crystal	case	theory	remark	bonded Si–C distance [Å]	d_min(Si_ads–Mo_surf) [Å]	maximum Si–Mo bond distance to the substrate [Å]	height relative to the topmost heavy atom of the surface before adsorption [Å]
clean Mo(110)	Si atom (in CH3Si; bonded to C, and to 4 Mo of the surface) of reacted SiMeCl3 (split into CH3Si (on Mo) and 3 × Cl (on Mo)), θ = 0.89 nm⁻²	r²SCAN+rVV10	other products may be lower	1.88	2.42	2.75	1.8